Computed values

When electrons in wurtzite-derived Mg2SbN3 [Cmc21] is calculated with HSE06 + spin-orbit coupling, the maximum PF/τ at 300 K is 2.0 ×10¹⁰ W/(m K² s), the maximum PF/τ at 600 K is 5.5 ×10¹⁰ W/(m K² s) and the maximum PF/τ at 900 K is 9.9 ×10¹⁰ W/(m K² s).

We ran r2SCAN+rVV10 on YbBr₂ [Pbcn] (calculated at 300 K) and found that its cutoff frequency for 50% of the phonon heat transport is 22 cm⁻¹ and its cutoff frequency for 90% of the phonon heat transport is 83 cm⁻¹.